{"formula": "half-Heusler lithium zinc phosphide(110)", "xc": "r2SCAN+rVV10", "ionization potential [eV]": 4.19}